First-principles data

Within transition-state theory on r²SCAN+rVV10, the reaction [CH3O3S]* + Hf(NMe2)4 → NMe2* + [CH3O3S]Hf(NMe2)3 (Hf(NMe2)4 = tetrakis(dimethylamido)hafnium) at a full inhibitor layer of methanesulfonic acid (bound by MeSO3H + OH* → CH3SO3* + H2O; 3.4 per nm²) on non-crystalline SiO2 with 4.1 surface OH groups per square nanometer (cell footprint 1.45 nm², gas pressure set to 10 Pa) (remark: not checked against measurements; an unconfirmed saddle; one patch of a glass that a learned potential made; the separated products may be too high; the slab has a lower form; with estimated vibrations) is found to have a log10 of the net rate per site in s⁻¹, ignoring competing reactions (150 °C) of -4.3, a log10 of the net rate per site in s⁻¹, ignoring competing reactions (250 °C) of -4.5 and a log10 of the net rate per site in s⁻¹, ignoring competing reactions (350 °C) of -4.6.
The reaction RuCpEt(CO)2 → RuC9H10O2* (in which the surface's Si-N bond parts; RuCpEt(CO)2 = dicarbonyl(cyclopentadienyl)(ethyl)ruthenium) at a full inhibitor layer of acetylacetone (enol) (bound by Hacac + NH2* → C5H7O2* + NH3; 3.4 per nm²), less one molecule per cell, on amorphous Si3N4 film surface with NH2 and NH site densities of 4.3 and 4.3 nm⁻², respectively (cell footprint 1.16 nm², gas pressure set to 10 Pa) was studied in transition-state theory on HSE06-D3(BJ)//r²SCAN+rVV10 (remark: not checked against measurements; its edge-sharing tetrahedra may be unusually reactive; one patch of a glass that a learned potential made; the product can fall back, so it assumes a further step that takes 1 s; the slab has a lower form; with estimated vibrations), where its log10 of the net rate per site in s⁻¹, ignoring competing reactions (150 °C) equals -26.7, its log10 of the net rate per site in s⁻¹, ignoring competing reactions (250 °C) equals -24.6 and its log10 of the net rate per site in s⁻¹, ignoring competing reactions (350 °C) equals -23.1.